DFT results

r²SCAN+rVV10 predicts that a bilayer of H-MoSTe (S-Mo-Te from the bottom) sliding from AbA BaB to AbA CbC stacking (sites lettered from the bottom, anions in capitals) (remark: not checked against measurements) has a magnitude of the electrostatic potential step across a lone H-MoSTe layer on this lattice of 1.521 V.